According to DFT-r2SCAN, the neodymium molybdenum carbide Nd2MoC2 in P4_2/mnm has an interband ε2 (3 eV) of 13 and an interband ε2 (5 eV) of 10. At the DFT-r2SCAN level, Hf2Co intermetallic in Pnma shows an interband ε2 (0.5 eV) of 45, an interband ε2 (0.75 eV) of 27, an interband ε2 (1 eV) of 21, an interband ε2 (1.25 eV) of 23, an interband ε2 (1.5 eV) of 27 and an interband ε2 (2 eV) of 21. At the DFT-r2SCAN level, the scandium silver carbide Sc2AgC in R-3m shows an interband ε2 (3 eV) of 8.5 and an interband ε2 (5 eV) of 6.0. At the DFT-r2SCAN level, Ti3Mn2Ga3 in P-62m shows an interband ε2 (0.5 eV) of 53, an interband ε2 (0.75 eV) of 46, an interband ε2 (1 eV) of 45, an interband ε2 (1.25 eV) of 34, an interband ε2 (1.5 eV) of 35 and an interband ε2 (2 eV) of 21.